Calculated properties

Compound, Space group, System, Functional, Remark, Result
MoN, Pnma, "Ru on N's site, rich limits set by the pure elements or spontaneous vacancies, ignoring other compounds", r²SCAN, "not checked against measurements; the perfect host can distort, which makes this less sure", "solution energy (Mo-rich, Ru from bulk Ru) 6.00 eV; solution energy (N-rich, Ru from bulk Ru) 7.03 eV"
surface reaction MoO(C₂H₅)Cl₃(ads) + H(ads) → MoOCl₃(ads) + C₂H₆(ads) on Mo(110), -, -, rev-vdW-DF2, this method puts whole depositions too far uphill, reaction energy (each species adsorbed separately) -0.44 eV
amorphous SiO₂ with 4.1 OH/nm², -, "reaction O-H* + MoCl5 → O-MoCl4* + HCl at a full inhibitor layer of butyl(dimethylamino)dimethylsilane (bound by SiMe2(nBu)(NMe2) + H* → SiC6H15* + C2H7N; 2.1 per nm²), less one molecule per cell,, at a gas pressure of 10 Pa, in a 1.45 nm² simulation cell", transition-state theory on HSE06-D3(BJ)//r2SCAN+rVV10, not checked against measurements; one patch of a glass that a learned potential made; the slab has a lower form; with estimated vibrations, "log10 of the net rate per site in s⁻¹, ignoring competing reactions (250 °C) -0.1; log10 of the net rate per site in s⁻¹, ignoring competing reactions (400 °C) -0.3; log10 of the net rate per site in s⁻¹, ignoring competing reactions (550 °C) -0.5"
ZrHfO₄, Pc, "fluorine replacing oxygen complexed with carbon replacing oxygen (FO–CO), ordered alloy, ground-state structure in each charge state", DD-r2SCAN, not checked against measurements, "relaxation volume (charge +1, Fermi level at the valence band top) 7.0 Å³; relaxation volume (charge +1, Fermi level at the conduction band bottom) 9.2 Å³; slope of the formation energy with tensile biaxial strain in the (001) plane (charge +1, Fermi level at the valence band top) -85 meV/%; slope of the formation energy with tensile strain under uniaxial stress along [100] (charge +1, Fermi level at the valence band top) 25 meV/%"